Computed values

With DFT (r2SCAN), we obtain for Al3C2N in R-3m a crystallographic density Dx of 3.01 g cm⁻³, an energy above the convex hull of competing phases of 167 meV/atom, a cohesive energy per atom of 5.64 eV atom⁻¹ and a density of states at the Fermi energy of 0.07 per eV per atom.

With DFT (r2SCAN), we obtain for MgReN3 in Fmmm a formation energy per atom of -0.15 eV atom⁻¹.

With DFT (r2SCAN), we obtain for a (023) slab of Co3B in Cmcm, no. 63 a surface energy γ of 2.62 J/m².

With PBEsol+DMFT at 600 K with a fixed double counting, paramagnetic, we obtain for ZnVN2 in Pna21, no. 33 (double counting: fixed, bands: pbesol, kelvin: 600) an energy gap from paramagnetic DMFT of 0.0 eV, a DFT+DMFT mass enhancement factor of 1.90, a DMFT-calculated electronic heat capacity coefficient per f.u. of 25.2 mJ/(mol K²), a largest PM-state long-lived site magnetic moment along one axis calculated with DMFT of 0.70 Bohr magnetons and a largest instantaneous local magnetic moment along one axis from DMFT of 1.74 Bohr magnetons.

With DFT (r2SCAN), we obtain for MgGa2GeO6 in R3, no. 146 a V/N of 9.6 Å³/atom.

With DFT (r2SCAN), we obtain for Mg2Fe2Se5 in C2/m a crystallographic density Dx of 4.82 g cm⁻³, an energy above the convex hull of competing phases of 118 meV/atom and a cohesive energy per atom of 3.57 eV atom⁻¹.

Calculations on IrO3F in P21/c, no. 14 with r²SCAN+rVV10 yield a V/N of 12.4 Å³/atom.

With DFT (r2SCAN), we obtain for Ta2NbCo9 in P-3m1, no. 164 a magnetization M of 0.45 μ_B/atom.

With DFT (r2SCAN), we obtain for ordered Mg0.25Zn0.75O in I4/mmm, no. 139 a modulus of rigidity (G) of 87 GPa and an elastic modulus (E) of 226 GPa.

With r²SCAN+U, we obtain for FeOsO4 in Pnc2 a formation energy per atom of -1.42 eV atom⁻¹.

With the RPA on a reaction (on r²SCAN's orbitals), we obtain for zinc-blende CdTe in F-43m, no. 216 (reaction: release_Cd) an energy to release solid cadmium in the random phase approximation of 1.05 eV per Cd atom.

With PBEsol+DMFT at 600 K with a fixed double counting, we obtain for RuIr2O6 in P42/mnm, no. 136 (double counting: fixed, bands: pbesol, kelvin: 600) a magnetic-ion PDOS normalized to the total DOS at the poorer DMFT gap edge (0 when the gap is absent or determined by a wide band) of 0.00 %.

With r²SCAN+rVV10, we obtain for Cu2HfRuS5 in Pmn21, no. 31 a formation energy per atom of -0.86 eV atom⁻¹.

With r²SCAN+rVV10, we obtain for Al2Te2S in R-3m a crystallographic density Dx of 4.60 g cm⁻³, an energy above the convex hull of competing phases of 239 meV/atom, a cohesive energy per atom of 3.65 eV atom⁻¹ and a density of states at the Fermi energy of 0.19 per eV per atom.

Calculations on Cu2ScO4 in C2/c, no. 15 with r²SCAN+U yield a largest local moment of 0.63 Bohr magnetons, a saturation magnetic polarisation Js of 0.00 T and an energy gain of the FM state over the most stable alternative spin configuration of -5 meV per magnetic atom.

With DD-RSH-CAM with spin-orbit coupling, we obtain for BaTe2O7 in P2/c, no. 13 a computed energy band gap of 5.58 eV.